## LaYIr2AlGa2 in Cm, #8, 1/1 superlattice
vdW-DF-cx results
electronic DOS in a window of about ±0.4 eV centered on the Fermi energy: 0.537 states/eV per atom

## Ba4PbP in P4/mmm, #123
SG4 results
electronic DOS in a window of about ±0.4 eV centered on the Fermi energy: 0.592 states/eV per atom

## Sc2Ru3Co in R-3m
LDA (VWN) results
electronic DOS in a window of about ±0.4 eV centered on the Fermi energy: 1.127 states/eV per atom
spin polarisation near the Fermi level: -12.31 %
maximum site-projected spin moment: 0.523 Bohr magnetons

## Pd2NiPtSi2 in P21/m, #11, 2/2 superlattice
r2SCAN meta-GGA results
electronic DOS in a window of about ±0.4 eV centered on the Fermi energy: 0.192 states/eV per atom

## Ru2SiGe in P-3m1, #164, 3/3 superlattice
rSCAN results
electronic DOS in a window of about ±0.4 eV centered on the Fermi energy: 0.214 states/eV per atom

## TiMoSe2Te2 in P3m1, #156
rev-vdW-DF2 results
electronic DOS in a window of about ±0.4 eV centered on the Fermi energy: 0.510 states/eV per atom

## La4Zn2Al in R-3m, #166
DFT (PBEsol) results
electronic DOS in a window of about ±0.4 eV centered on the Fermi energy: 1.049 states/eV per atom

## Cu3In in Pm-3m, #221
SG4 results
electronic DOS in a window of about ±0.4 eV centered on the Fermi energy: 0.293 states/eV per atom

## Sn3Se in Pmm2, #25
HSE06 hybrid DFT results
electronic DOS in a window of about ±0.4 eV centered on the Fermi energy: 0.338 states/eV per atom

## Pt5Sn in Cmmm, #65
MVS results
electronic DOS in a window of about ±0.4 eV centered on the Fermi energy: 0.705 states/eV per atom

## Pd4AgAuSn2 in P4/mmm, #123, 1/1 superlattice
HSE06 hybrid DFT results
electronic DOS in a window of about ±0.4 eV centered on the Fermi energy: 0.305 states/eV per atom

## MoP in P63/mmc, #194
r2SCAN meta-GGA results
electronic DOS in a window of about ±0.4 eV centered on the Fermi energy: 0.399 states/eV per atom